- cubic InP (F-43m, cubic), hydrogen at an interstitial site paired with hydrogen at an interstitial site, charge 0, D2d symmetry, atom: the other of the defect's two H, with 1 H as neighbours: r2SCAN meta-GGA maximum eigenvalue of the atom's 3×3 on-site Hessian block (all other atoms frozen) 32.7 eV/Å², second-largest eigenvalue of the single-atom Hessian (all other atoms frozen) 1.59 eV/Å², minimum principal value of the onsite force-constant tensor Φii (all other atoms clamped) 0.27 eV/Å², ΔZPE (H − D, harmonic approximation) 55 meV
- polar o-phase (Pca21) ZrO2 (001) film with 6 layers of metal ions and vacuum on both sides, polar c axis, 2 NH3 adsorbed on each surface per 27 Å² cell, surfaces labeled by the as-cut polarization: r2SCAN+rVV10 (remark: not checked against measurements; the film left that phase as it relaxed, and what it became depends on the search; sensitive to the arrangement of H; the k-mesh can miss a band edge) IE (positive polar face) 4.39 eV, VBM depth below the vacuum level of the negative polar face 4.39 eV
- SiO2 on the basal planes of 4H-SiC, C atom (bonded to 3 Si at 1.77 to 1.78 Å; 2.1 Å from the defect's centre; 5.7 Å into the 4H-SiC from the interface at the C face (000-1) of 4H-SiC) (the higher in binding energy of 2 such) at a Si vacancy (charge -3; spin moment 1 μB; 6.4 Å into the 4H-SiC from the interface at the C face (000-1) of 4H-SiC) in a stack: HSE06 hybrid DFT (remark: one small model of the interface) q_IAO(C) in the ground state -1.18 e
- gas-phase PdH(CF3COCHCOCF3) → PdH + CF3COCHCOCF3, hfac: hexafluoroacetylacetonato: ωB97M-V//ωB97X-D3(BJ) (remark: not checked against measurements) energy required to break the bond at T = 0 K 2.71 eV
- β-Si3N4 (P6_3/m, hexagonal), nitrogen vacancy paired with hafnium at the silicon position, lowest formation energy configuration for each q: HSE06 hybrid DFT (remark: not checked against measurements) lowest principal elastic dipole moment at charge +1 and EF = Ev (positive sign: defect expands the lattice) 1.6 eV, P2 (principal elastic dipole components ordered P1 ≤ P2 ≤ P3, positive = expansive), q = +1, EF = E_VBM 9.1 eV, P1 in the +1 charge state for EF = Ev (elastic dipole principal values ordered P1 ≥ P2 ≥ P3, positive for dilatation of the crystal) 13.7 eV
- Mo2C (Pbcn, orthorhombic), gold at the molybdenum position, chemical-potential range limited by precipitation of the pure elements or by vacancies forming spontaneously, without other compounds as competing phases: PBEsol on r2SCAN geometries (remark: not checked against measurements) solution energy of Au under Mo-rich conditions, relative to bulk Au 2.93 eV, solution energy of Au under C-rich conditions, relative to bulk Au 2.63 eV
- InGaZnO4 (P2/m, monoclinic), fluorine at an interstitial site paired with aluminum at the gallium position, ordered cation arrangement, net magnetization 1 μB (q = 0), 0 μB (q = -1): HISS (remark: such values missed their lab check) lattice relaxation energy in charge state 0, starting from the relaxed structure of charge state -1 1.37 eV, Huang–Rhys S of the final charge state 0 after a vertical transition at the geometry of charge state -1 51, effective phonon energy ħΩ in charge state 0, along the 0/-1 configuration coordinate 23 meV, lattice relaxation energy in charge state -1, starting from the relaxed structure of charge state 0 1.56 eV, Huang–Rhys S of the final charge state -1 after a vertical transition at the geometry of charge state 0 52, effective phonon energy ħΩ in charge state -1, along the 0/-1 configuration coordinate 27 meV
- TiC (Fm-3m, cubic), rhodium diffusion by exchange with a vacancy, substitutional on the C site, paired with V_C: r2SCAN meta-GGA (remark: not checked against measurements; activation energies built on it missed their lab check) migration barrier in all three dimensions 2.63 eV, highest saddle-point energy for solute jumps, relative to the most stable solute–vacancy pair 2.63 eV
- amorphous multicomponent oxide with In, Ga and Zn cations in a mole ratio of 2:1:2, O atom (neighbours Zn at 2.00 Å (which has 4 O), Zn at 2.08 Å (6 O), In at 2.11 Å (5 O), In at 2.16 Å (5 O); 2.46 Å from the defect) at an O vacancy (charge +2; the missing O was bonded to 2 In and 1 Zn; nearest metals In at 2.3 Å, Zn at 2.6 Å, Zn at 2.8 Å, In at 2.9 Å and Zn at 3.2 Å), broadening width 1 eV, energies corrected to reproduce the experimental peak in ZnO: LAK with a full core hole on r2SCAN geometries (remark: such values missed their lab check; a learned potential made the glass) onset energy of the oxygen K-edge NEXAFS spectrum at the 0.25 Mb level 531.43 eV, absorption-weighted mean photon energy ⟨E⟩ at the O K edge from 528 to 548 eV 538.33 eV, energy position of peak 1 of 2 in the O K-edge X-ray absorption near-edge structure 535.0 eV, O K-edge NEXAFS peak energy (2nd peak out of 2) 539.7 eV
- lone Ta adatom at a square-microfaceted A step on Au(111): DFT (PBEsol) (remark: the same calculation in r2SCAN+rVV10 missed its lab check on barriers; the adatom is metastable, as it's lower once it enters or rearranges the surface; it may sink or react before it hops) hopping activation energy on the upper side of the step, on the terrace 0.075 eV, hop barrier for an adatom attached at the step's foot, moving along the step 0.732 eV
- rutile TiO2 (P42/mnm), Ni on Ti's site, charge -1, spin 1/2, about C2h symmetry, nucleus: Ti with 6 O at 1.86 to 2.01 Å, 3.53 Å from the atom with the most spin, mean of 4 alike: PBEsol on HSE06 geometries (remark: hardly checked against measurements for such a metal) isotropic part of the ⁴⁷Ti hyperfine tensor 0.93 MHz, A_dip(⁴⁷Ti) (A∥ = A_iso + 2A_dip) 0.53 MHz
- reaction cyclo[C(CH2)CHCHCHCH]* → cyclo[C(CH)CHCHCHCH]* + H* on Si-terminated HfSi(210) (axes b < c < a): optB88-vdW//rev-vdW-DF2 (remark: the same calculation in rev-vdW-DF2 missed its lab check) energy barrier for the surface reaction from the adsorbed initial state 1.20 eV, saddle-point energy with respect to the gaseous reactant -1.25 eV